Simulation summary

K2AcScSe4 (P2/m) was studied in r²SCAN, where its ⟨d_NN⟩ (Sc site, 6-fold coordination) equals 2.821 Å.